PBEsol ΔSCF on r²SCAN+rVV10 geometries gives an F atom (in F5W; bonded to W; F-W 1.83 Å; one of 2 alike) of the adsorbed product of the step WF6 → WF5* + F* on Ir(111) (clean surface) (coverage 0.98 per nm²) (remark: its lab check passed, but had no case like this; the product may have lower forms) a core-level F 1s binding energy (from the Fermi level, calibrated to one measured line) of 684.48 eV.
HSE06 ΔSCF on r²SCAN+rVV10 geometries predicts that an F atom (bonded to W; F-W 1.80 Å; one of 3 alike) of intact adsorbed WF6 on AlN(0001) with 75% F coverage relative to the top-layer Al sites (coverage 1.00 per nm²) (remark: its lab check passed, but had no case like this; the slab has an unscreened polarization field; the slab's own field lowers the top's lines by roughly 0.55 eV against the substrate's; a bond of the surface opens; less sure, as electrons probably drifted into a level that the hole pulls down) has a core-level F 1s binding energy (from the vacuum level of the adsorbate-free surface, calibrated to one measured line) of 693.36 eV.
PBEsol ΔSCF on r²SCAN+rVV10 geometries predicts that an F atom (bonded to Ta of the surface) of adsorbed atomic F on distorted, bare (100) slab of cubic TaN (coverage 0.65 per nm²) (remark: its lab check passed, but had no case like this; the thin slab distorts; the surface is metastable, as it has a lower form; the slab is probably too thin, so it may be 0.4 eV off) has a core-level F 1s binding energy (from the Fermi level, calibrated to one measured line) of 684.31 eV.
r²SCAN ΔSCF on r²SCAN+rVV10 geometries gives an F atom (bonded to Mo; one of 4 alike) of intact adsorbed MoF6 on bare bixbyite In2O3(111) (coverage 0.56 per nm²) (remark: its lab check passed, but had no case like this; partly dissociated, with a bond stretched by over 18%; at best metastable, as a reacted form is lower; a bond of the surface opens) a core-level F 1s binding energy (from the vacuum level of the adsorbate-free surface, calibrated to one measured line) of 689.50 eV.
PBEsol ΔSCF on r²SCAN+rVV10 geometries gives an F atom (in CF2; bonded to C; one of 2 alike) of reacted CF2 (turned into CClF2 (with Cl from the slab, on Si)) on Cl/Si(111) (1 ML, one Cl on each top Si) (coverage 0.87 per nm²) (remark: other products may be lower) a core-level F 1s binding energy (from the vacuum level of the adsorbate-free surface, calibrated to one measured line) of 691.97 eV.
PBEsol ΔSCF on r²SCAN+rVV10 geometries predicts that an F atom (bonded to Xe) of intact adsorbed XeF2 on bare anatase TiO2(101) (coverage 0.86 per nm²) (remark: its lab check passed, but had no case like this; at best metastable, as a reacted form is lower; less sure, as electrons probably drifted into a level that the hole pulls down) has a core-level F 1s binding energy (from the vacuum level of the adsorbate-free surface, calibrated to one measured line) of 690.85 eV.
PBEsol ΔSCF on r²SCAN+rVV10 geometries gives an F atom (in F5W; bonded to W; F-W 1.89 Å) of the adsorbed product of the step WF6 → WF5* + F* on Rh(111) (clean surface) (coverage 1.01 per nm²) (remark: its lab check passed, but had no case like this; the product may have lower forms; a charge-transfer final state, so the main line may lie higher) a core-level F 1s binding energy (from the Fermi level, calibrated to one measured line) of 683.38 eV.
HSE06 ΔSCF on r²SCAN+rVV10 geometries predicts that an F atom (bonded to Hf of the surface; accepting an H bond from O) of reacted F2 (split into 2 × F (on Hf)) on hydroxylated (001) surface of monoclinic HfO₂ with 7.6 bridging OH groups per nm² (coverage 0.95 per nm²) (remark: its lab check passed, but had no case like this; other products may be lower) has a core-level F 1s binding energy (from the vacuum level of the adsorbate-free surface, calibrated to one measured line) of 689.24 eV.